DFT results

[ωB97M-V/SMD//B3LYP-D4] TS3 of Ge-Si bond oxidation by aqueous H2O2 in the Ge(OH)F2-SiH3 model cluster of SiGe, 3 further explicit waters, etchant at 1 mol/L, multistep oxidation; at this point: Si-O forms, Si-O breaks and 2 H transfers: intrinsic atomic orbital charge on the central Ge = 0.99 e, intrinsic atomic orbital charge on the leaving Si = 1.02 e
[ωB97M-V/SMD//B3LYP-D4] intermediate in the aqueous cleavage of the Ge-Ge bond of GeH2(GeH3)-GeH3 (a cluster model of germanium) by water, 4 further explicit waters, in pure water, direct path with no adduct; at this point: with the bond broken and a new group on the center: intrinsic atomic orbital charge on the central Ge = 0.69 e, intrinsic atomic orbital charge on the leaving Ge = -0.33 e, Ge-O Wiberg bond order (new bond) = 0.70